At the rVV10 level, ZrPtS2Te2 [P3m1] shows a bulk modulus of 34 GPa.